HCOOH(a) → COOH(a) + H(a) on the Ir(111) facet was studied in rev-vdW-DF2 (remark: not checked against measurements), where its energy change of the surface reaction, each species adsorbed on its own equals -0.70 eV.